crystal  space group  case  theory  calculated Eg (direct) [eV]
NaSc2BiO6  R3  at 8 GPa  HSE06  3.748